DFT results

crystal; symmetry; case; theory; remark; calculated energy band gap [eV]
ordered MgSn0.5Si0.5N2; Cm; periodic 1/1 multilayer; WC; -; 1.45
HfTiO; P2/m; 1 + 1 superlattice; PBEsol+DMFT; -; 0.00
Cd4MgHgSe4Te2; Pmn21; periodic 2/2 multilayer; GW (G₀W₀@HSE06); -; 1.42
Al2NbVO8; Pmma; periodic 2/2 multilayer; DD-r2SCANH; -; 5.61
Fe4InGa; P-3m1; 2 + 2 superlattice; DFT (PBEsol); -; 0.00
SrAg2Al; Cmcm; -; mBEEF; -; 0.00
BaCdSb2; P4/nmm; -; HSE06 hybrid DFT; -; 0.00
ScSbIn2O6; R3; 1 + 1 superlattice; HSE06 hybrid DFT; -; 3.09
TaAs; I41md; -; sX-LDA; -; 0.00
Ti2ZnO; Cmcm; -; DFT-LDA; -; 0.00
TaNb5; P-3m1; -; SOGGA; -; 0.00
Hf4C; Pm-3m; -; HSE03; -; 0.00
NbCrN; P4/nmm; -; HSE06 hybrid DFT; -; 0.00
InBiTeSe; R3m; periodic 1/1 multilayer; HSEsol; -; 0.20
CsKTlGaPb2; Pm; periodic 2/2 multilayer; AM05; -; 0.00
SrCuP; P-6m2; -; HSE12; doubtful; 0.31